When Mg3Ir5Si2 [P4/mbm] is calculated with DFT-r2SCAN, the interband ε2 (3 eV) is 11 and the interband ε2 (5 eV) is 6.3. When Rh3Ir [I4/mmm] is calculated with DFT-r2SCAN, the interband ε2 (0.5 eV) is 147, the interband ε2 (0.75 eV) is 71, the interband ε2 (1 eV) is 55, the interband ε2 (1.25 eV) is 50, the interband ε2 (1.5 eV) is 48 and the interband ε2 (2 eV) is 35.